Simulation summary

Task: estimate the DFT (r2SCAN) result for TiMo7 in Im-3m, #229.
Answer: volume 15.6 Å³/atom

Task: estimate the the Bethe-Salpeter equation for an X-ray absorption spectrum (on r2SCAN's bands) result for M'-type TmTaO4.
Answer: cross-section at the first peak of the O K edge by the Bethe-Salpeter equation 1.86 Mb